Compound  Symmetry  Theory  Volume [Å³ per atom]
MgZnSe2  P4/mmm  PBE  20.2